{"compound": "CaO6SrTi2", "space_group": "I-42m, No. 121", "system": "+4.5% shear, axes [100] and [001]", "method": "DFT-PBEsol", "remark": "doubtful", "shortest distance from Ca to its first shell of neighbours [Å]": 2.427}
{"compound": "ZrWMo2S8", "space_group": "Pmm2", "system": "+2% uniaxial strain along [100]", "method": "PBE+D3(BJ)", "longest distance from S to its first shell of neighbours [Å]": 2.557, "mean transverse strain [%]": -0.388}
{"compound": "BaPbS2", "space_group": "R-3m, No. 166", "method": "SevenNet-0 (machine-learned potential)", "formation energy [eV per atom]": -1.34}
{"compound": "N5Nb3Ru2", "space_group": "R-3m, No. 166", "method": "PET-OMAD-S (machine-learned potential)", "formation energy [eV per atom]": -0.56}
{"compound": "MoO4Se", "space_group": "P2/m, No. 10", "system": "7.5 GPa", "method": "PET-OMat-S (machine-learned potential)", "volume [Å³ per atom]": 11.5}
{"compound": "TiSi3Ge4", "space_group": "P-43m", "method": "DFT-PBEsol", "remark": "doubtful: the gap is so narrow that the bands may be inverted", "electron effective mass [electron masses]": 0.41}
{"compound": "Co3Pd", "space_group": "Fm-3m, No. 225", "method": "DFT-PBEsol", "formation energy [eV per atom]": 0.21}
{"compound": "FeLi2O3", "space_group": "Cmc21, No. 36", "system": "+2% biaxial strain parallel to (100), zero out-of-plane strain", "method": "LDA+U", "magnetic moment [μB per atom]": 0.00}